Simulation summary

BaMgAu2V2O8 (space group P-3) by B1WC -> calculated E_gap 2.85 eV
KLaSn2O6 (space group C2/m), on the lattice of KLaTi2O6 by HSE06 -> calculated E_gap 4.70 eV
anticotunnite Li2O, +1.2% biaxial strain in the (001) plane by r2SCAN+D3(BJ)-ATM -> calculated E_gap 6.65 eV; vs experiment: unstrained Li2O (Fm-3m): band gap 8.0 eV (single crystal)
AgCd2GaSe2S2 (space group Fmm2) by HSE06 -> calculated E_gap 1.79 eV
HfSn2Se6 (space group R-3) by HSE06+D3(BJ) -> calculated E_gap 0.68 eV
In3Te4 (space group R-3m) by rVV10 -> calculated E_gap 0.00 eV
AlB3N4 (space group P-43m), -1% uniaxial strain along [110] by GFN1-xTB (tight binding) -> calculated E_gap 5.26 eV
Li3Mg2BiO6 (space group C2/m) by r2SCAN -> calculated E_gap 2.78 eV
Cs2AgTlCl4F2 (space group I4/mmm) by HSE06 -> calculated E_gap 1.32 eV
Mn3AuN (space group P-4m2) by HSE06 -> calculated E_gap 0.00 eV
D022 VPt3 (space group I4/mmm) by HSEsol -> calculated E_gap 0.00 eV
Hf2PtNiGe2 (space group R3m), on the lattice of Ti2PtNiGe2 by GW (G0W0@r2SCAN) -> calculated E_gap 1.31 eV
ordered Mg0.2Cd0.8Se (space group R3m), +1.2% biaxial strain in the (0001) plane by HSE06 -> calculated E_gap 1.70 eV
BaGeN2 (space group P4/nmm) by HISS -> calculated E_gap 0.00 eV
SiN (space group Pnnm) by HSE06 -> calculated E_gap 2.67 eV
Mn6AlGaN2 (space group Fm-3m) by r2SCAN -> calculated E_gap 0.00 eV
epsilon-Ti2N (space group P42/mnm), +1.5% uniaxial strain along [110] by HSE06 -> calculated E_gap 0.00 eV
Ga2Al2TeSe5 (space group P1) by HSE06 -> calculated E_gap 2.48 eV
InBN2 (space group P-4m2) by HSEsol -> calculated E_gap 2.00 eV
SrAl4 (space group I4/mmm) by HSE12 -> calculated E_gap 0.00 eV
BaSr2CaSe4 (space group Cmmm) by TPSSh -> calculated E_gap 2.71 eV
TiTeH2 (space group R-3m) by HSE06 -> calculated E_gap 0.00 eV
MgAs4 (space group P21/c) by HSE06 -> calculated E_gap 0.68 eV
ordered Sn0.25Si0.75 (space group Cm) by HSE06 -> calculated E_gap 0.65 eV
W3Sn (space group Pm-3n) by r2SCAN -> calculated E_gap 0.00 eV
Nb4B2SnP (space group P-6m2) by HSE06 -> calculated E_gap 0.00 eV
SrCaSb2O4Cl2 (space group Amm2) by HSE06 -> calculated E_gap 4.25 eV
RaB2H6 (space group R3m) by DD-RSH-CAM -> calculated E_gap 6.36 eV
LuGeTe (space group P4/nmm), on the lattice of ScGeTe by HSE06 -> calculated E_gap 0.00 eV
AlB2P3 (space group P3m1), at 8 GPa by GW (G0W0@r2SCAN) -> calculated E_gap 0.75 eV
CsTl2BiF6 (space group R3) by HSE06 -> calculated E_gap 5.25 eV
Cs2AcLaSeS3 (space group Pm) by PBEsol0 -> calculated E_gap 3.92 eV